Calculated properties

Crystal  Space group  Case  Method  Remark  Result
Co replacing Al at the coincidence interface between Al3Sc(111) and Ru(0001)  -  one solute atom per 0.87 nm², with Ru strained 2.7% and 2.7% to fit a 3:13 surface-cell match at 16.1° rotation  r2SCAN meta-GGA  not checked against measurements; an idealized interface, with no sites tried inside the Ru  segregation energy at the most stable site, relative to a substitutional site in bulk Al3Sc (negative = favorable segregation) 0.04 eV
gaseous BMe2(OPh)  -  name: dimethyl(phenoxy)borane  binary-encounter-Bethe (BEB) theory on G0W0 levels//ωB97X-D3(BJ)  not checked against measurements  total ionisation cross section σ_ion for 70 eV electrons 23.5 Å²; total ionisation cross section σ_ion for 100 eV electrons 22.9 Å²; total ionisation cross section σ_ion for 200 eV electrons 18.2 Å²; total ionisation cross section σ_ion for 500 eV electrons 10.7 Å²; total ionisation cross section σ_ion for 1000 eV electrons 6.48 Å²
Pd_4/RuAl(110) (clean surface)  -  no chemical reaction with the support  r²SCAN+rVV10  this method missed its lab check; the program warned about an electronic state; the slab's magnetism may be an artefact  energy of the non-flat (heaped or upright) geometry referenced to the flat-lying geometry 1.62 eV
hydroxylated α-Al2O3(1-102) surface with 4.1 terminal and 4.1 bridging OH groups per nm²  -  surface Al atom (bonded to 5 O, and to F of the adsorbate; 1.6 Å below the adsorbate-free surface's top heavy atom) beside reacted HF (split into F (on Al) and H (on O)), surface coverage 0.82 nm⁻²  HSE06 ΔSCF on r²SCAN+rVV10 geometries  its lab check passed, but had no case like this; its calibration, in a metal, may not carry over; other products may be lower  Al 2p3/2 core ionization energy (relative to the vacuum level of the surface with no adsorbate, calibrated using one experimental peak) 79.30 eV
O vacancy near the o-Hf0.5Zr0.5O2(100)/a-Al2O3 interface  -  2.1 Å into orthorhombic Hf0.5Zr0.5O2 from interface 1, site bonded to 2 Hf + 1 Zr  HSE06 hybrid DFT  one site in one model; this method missed its lab check  optical charge transition level from +1 to 0 with respect to the VBM of orthorhombic-phase Hf0.5Zr0.5O2, positive upward 5.43 eV; Franck-Condon relaxation energy in charge state 0 after the vertical transition from +1 0.99 eV; optical charge transition level from 0 to +1 with respect to the VBM of orthorhombic-phase Hf0.5Zr0.5O2, positive upward 3.35 eV; Franck-Condon relaxation energy in charge state +1 after the vertical transition from 0 1.09 eV; ΔQ between the relaxed geometries of charge states +1 and 0 3.4 amu^½ Å
monoclinic ZrO2  P21/c  Ge on Zr's site next to Si on Zr's site, charge -1, spin 1/2, about C1 symmetry, nucleus: Zr with 7 O at 2.05 to 2.27 Å, 3.64 Å from the atom with the most spin  DD-PBE0 on HSE06 geometries  this charge is never the stable one; the isotropic part lacks core polarization  axial hyperfine parameter b of ⁹¹Zr (defined by A∥ = a + 2b) -1.20 MHz
MgZnO2 (Pmc21) with 12.5% of the Mg sites occupied by Ce (2.6×10²¹ cm⁻³)  -  ordered alloy, periodically repeated neutral dopants, lattice constants fixed at the undoped r2SCAN values, no SOC  HSE06 on r²SCAN geometries  not checked against measurements  calculated mean energy of the majority-spin Ce f level in the gap (above the valence band edge) 2.63 eV; calculated bottom of the majority-spin Ce f level in the gap (above the valence band edge) 2.63 eV; calculated top of the majority-spin Ce f level in the gap (above the valence band edge) 2.63 eV; filling of the majority-spin Ce f level in the gap 100 %; share on Ce of the majority-spin Ce f level in the gap 99 %
the reaction Ru(dmbd)(CO)3* → Ru(CO)3* + dmbd* on Ru(10-15) precovered with 5.9 NH per nm²  -  1.69 nm² cell, dmbd: 2,3-dimethylbutadiene  harmonic transition-state theory on r²SCAN+rVV10//rev-vdW-DF2  the same calculation in rev-vdW-DF2 missed its lab check on clean surfaces' barriers; the layer rearranges into a higher form than its reference, and a lower one may exist; an adsorbed state may be short-lived; the search may have missed a lower arrangement of the layer; may be too fast, as any rise to the separated fragments isn't counted  200 °C forward rate constant, log10(k/s⁻¹) 5.3; 300 °C forward rate constant, log10(k/s⁻¹) 6.7; 400 °C forward rate constant, log10(k/s⁻¹) 7.7
quartz-type germania  -  P–Al complex (P_Ge–Al_Ge), most favourable atomic arrangement for each defect charge  DD-r²SCAN  not checked against measurements  relaxation volume in charge state +1 with the Fermi level at the valence band maximum -6.2 Å3; charge-state +1 relaxation volume, Fermi level pinned to the conduction band edge 1.3 Å3
clean (111) surface of copper  -  surface Cu atom (bonded to 9 Cu, and to 2 C of the adsorbate; 0.2 Å above the adsorbate-free surface's top heavy atom) beside intact adsorbed (1,3-cyclohexadiene)(methylcyclopentadienyl)iridium, surface coverage 0.67 nm⁻²  r²SCAN ΔSCF on r²SCAN+rVV10 geometries  its lab check passed, but had no case like this; partly dissociated, with a bond stretched by over 18%  Cu 2p3/2 binding energy (referenced to the Fermi level, calibrated to one measured line) 932.76 eV; ΔBE(Cu 2p3/2) vs. the substrate peak -0.05 eV; Cu 2p3/2 core-level shift excluding final-state screening, relative to the same line of the substrate -0.10 eV; Cu 2p3/2 final-state shift vs. the substrate line 0.05 eV
(0001) surface of β-Si3N4 terminated by OH (6.0 nm⁻²) and NH (6.0 nm⁻²)  -  etch step (*N)Si(OH)3 + H2O(g) → *NH + Si(OH)4(g) (H2O breaking the last Si-N back bond; once the site has reacted with 2 H2O), simulation box with 1.50 nm² in-plane area  RPBE//r²SCAN+rVV10  r2SCAN+rVV10 missed its lab check on barriers; the reference surface relaxed to a lower form; the surface is metastable, as it has a lower form  activation energy Ea with respect to the adsorbed reactant state 1.89 eV; energy of the transition state with respect to the infinitely separated reactants 1.70 eV; reverse barrier from the adsorbed products 2.51 eV
amorphous 1:1:2 indium-gallium-zinc oxide  -  Zn atom (bonded to 4 O; 3.24 Å from the defect) at an O vacancy with one H 2.1 Å away (charge -1; as H on metal; the missing O was bonded to 2 Ga and 1 Zn; the metals nearest to the vacant site are Ga at 1.4 Å, Ga at 1.4 Å, Zn at 2.1 Å, In at 3.1 Å and Zn at 3.1 Å)  LAK on r²SCAN geometries  such values missed their lab check; a learned potential made the glass; metals trap two of the electrons, and in HSE06 such forms are almost never as stable as charge +1  ⁶⁷Zn NMR quadrupolar coupling parameter C_Q -16.8 MHz